Computed values

Calculations on the etch step (*O)3Si(OH) + HF(g) + H2O(g) → (*O)3SiF + H2O(g) + H2O(g) (HF replacing OH, with H2O as the proton's relay) on amorphous SiO2 with 4.1 OH per nm² (at a site where one Si atom starts bonded to O at 1.59, O at 1.61, O at 1.64, O at 1.65 Å, 1.45 nm² cell) with HSE06-D3(BJ)//r²SCAN+rVV10 (remark: not checked against measurements; one patch of a glass that a learned potential made; one site of one small amorphous model; the surface is metastable, as it has a lower form) yield a co-adsorption energy of both molecules before reaction (negative if bound) of -1.30 eV, a reaction energy from the separated reactants to the separated products of -0.23 eV, an energy of reaction from the isolated reactants to the adsorbed products, without desorption of -0.78 eV and an E$_{des}$,total (both gaseous products) of 0.54 eV.